Computed values

[PBEsol+SOC] SnGeSe2, sheet, +4% biaxial strain in its plane (remark: doubtful): EA = 3.88 eV
[vdW-DF-C09] Sn2ZnO3, 2D sheet (remark: doubtful: it relaxed to a cell whose proportions differ from the given one's by over 8%): EA = 2.63 eV
[DFT (LDA)] GeSb2Se4, 2D sheet (remark: doubtful): EA = 4.79 eV
[HSE06@PBE] CdPb5O6, 2D sheet: EA = 2.11 eV
[DFT-PBE] CaH2O2, sheet, -3% biaxial strain in its plane: EA = 1.17 eV
[HSE06@PBE] WMoS4, sheet, -1.5% biaxial strain in its plane: EA = 3.57 eV
[DFT-PBE] Bi2SeTe2, sheet, +2% uniaxial strain in its plane, at right angles to a shortest lattice vector, other dimensions held (remark: doubtful): EA = 5.04 eV
[DFT-PBE] GeS (germanium monosulfide), 2D sheet (remark: doubtful: it relaxed to a cell whose proportions differ from the given one's by over 8%): EA = 3.46 eV
[BLYP] PtSSe, 2D sheet, biaxial in-plane strain ε = -3%: EA = 4.10 eV
[DFT-PBEsol] Bi4S3Te3, sheet, +1.6% biaxial strain in its plane: EA = 5.24 eV
[AM05] MgCl2, sheet: EA = 1.92 eV
[DFT (LDA)] InS (indium monosulfide), 2D sheet, ΔL/L0 = +3.2% along the in-plane direction orthogonal to a shortest lattice vector, other dimensions clamped: EA = 4.85 eV
[r2SCAN+rVV10] SnSe (tin selenide), 2D sheet: EA = 3.31 eV
[DFT-PBE] HfS2, sheet: EA = 5.11 eV
[HSE06@PBE] ordered InTe0.25Se0.625S0.125, 2D sheet: EA = 3.92 eV
[DFT-r2SCAN] Ge2PBr, 2D sheet, biaxial in-plane strain ε = -2.4%: EA = 4.29 eV